HfMn3 (P3m1, trigonal)
functional: r2SCAN
volumetric mass density: 9.16 g/cm³
decomposition energy (negative if stable): 36 meV per atom
cohesive energy (E_coh): 4.12 eV/atom
density of states at the Fermi energy: 0.57 per eV per atom

Ti2P (Pnma, orthorhombic), (001)-oriented surface
functional: r2SCAN
WF: 3.94 eV

BaY2NiO5 (Immm, orthorhombic), (010)-oriented surface
functional: r²SCAN+U
E_surf: 1.05 J m⁻²

LiGaTeS (I2_12_12_1, orthorhombic)
functional: r2SCAN
magnetic moment per atom: 0.00 μB/atom

CdSiBi2 (I-42d, tetragonal)
functional: r²SCAN+rVV10
remark: without scattering by electrons; metallic, and in good metals electrons carry most of the heat; the lattice part leaves out scattering by electrons, so may be too high
κ_L along a at room temperature (BTE, r2SCAN): 1.26 W/mK
lattice contribution to the thermal conductivity along b at room temperature (Boltzmann transport, r2SCAN meta-GGA): 1.26 W/mK
κ_ph ∥ c (300 K, BTE, r2SCAN): 1.04 W/mK
κ_L (avg., isotopically pure, 300 K, r2SCAN-BTE): 1.19 W/mK
highest principal lattice thermal conductivity (LTC) at room temperature from an r2SCAN phonon BTE calculation: 1.26 W/mK

Nb4NiSi (P4/mcc), (332) surface, no spin
functional: r2SCAN
E_surf: 2.58 J m⁻²

Nb2Se (C2/m), wavelength: 555, thickness: 200
functional: PBEsol, from the optical spectrum
Drude plasma energy ħω_p: 2.46 eV

MgHg4S5 (I-4, tetragonal)
functional: HSE06
calculated min. direct gap: 1.17 eV

Cu2MgSiTe4 (I-42m, tetragonal)
functional: Boltzmann equation in r²SCAN+rVV10
fraction of the phonon thermal conductivity carried by interband tunneling at room temperature (r2SCAN BTE): 1.12 %
ratio of largest to smallest principal lattice thermal conductivity at room temperature from the phonon Boltzmann equation at the r²SCAN level: 1.26
lowest directional κ_L at room temperature (r2SCAN+vdW): 5.19 W/mK
r2SCAN BTE mode-averaged phonon linewidth normalized by frequency at room temperature: 1.26 %
κ_l,avg (300 K, phonon BTE, r2SCAN): 6.08 W/mK

Mg4TeSe3 (P-43m)
functional: r²SCAN+rVV10
magnetic moment per atom: 0.00 μB/atom

Hg2ZnS3 (Imm2, orthorhombic)
functional: r²SCAN+rVV10
volumetric mass density: 6.69 g/cm³
decomposition energy (negative if stable): 38 meV per atom
cohesive energy (E_coh): 2.51 eV/atom

Rh2UO6 (P4_2/mnm, tetragonal), temperature: 300, mass of: O, mass: 64.0
functional: Boltzmann equation in the hybrid HSE06, with O's mass set to 64
average lattice thermal conductivity at room temperature from the Boltzmann transport equation (HSE06, mass of one element changed): 18.66 W/mK
κ_L along the highest-κ_L direction with one element's mass modified (BTE, HSE06, 300 K): 22.35 W/mK
phonon thermal conductivity κ_ph in the lowest-κ direction at room temperature, from the Boltzmann equation with the HSE06 hybrid functional and a modified mass for one element: 16.82 W/mK
HSE06 BTE anisotropy factor of κ_lat (max/min over directions) at room temperature with the mass of one atomic species changed: 1.33
mean lattice thermal conductivity κ_l at room temperature from HSE06 Boltzmann transport, with all elements monoisotopic and one assigned a different mass: 18.79 W/mK
mean frequency-normalised phonon broadening at room temperature from HSE06 Boltzmann transport with one element's atomic mass artificially changed: 0.59 %